* AbC–BaaB-stacked antiparallel van der Waals heterobilayer of GaSe-type InS on ZrSe₂, bottom-up stacking notation, uppercase anions, strained into a commensurate 1×1 cell: r²SCAN+rVV10 (remark: not checked against measurements) energy relative to AbC AccA stacking 12.49 meV per unit cell, interlayer spacing between the facing atomic planes 3.131 Å, electrostatic potential step (vacuum above minus below) -54.2 mV, interlayer shear mode of rigid layers 12.5 cm-1, interlayer breathing mode of rigid layers 27.8 cm-1, electron transfer from the lower layer to the upper 1.57 ×10¹² cm⁻²
* bilayer of GaSe-type GaInS2 (S-In-Ga-S from the bottom) on HfSe2 with its upper layer shifted 7/12 of the cell's long diagonal from AbC CbbC stacking, site letters ordered from the bottom, upper-case letters for anions, strained to a shared in-plane lattice, AbC AccA configuration at 1/3: r²SCAN+rVV10 (remark: not checked against measurements) energy relative to AbC AccA stacking 17.47 meV per unit cell, interlayer spacing between the facing atomic planes 3.212 Å, electrostatic potential step (vacuum above minus below) 342.7 mV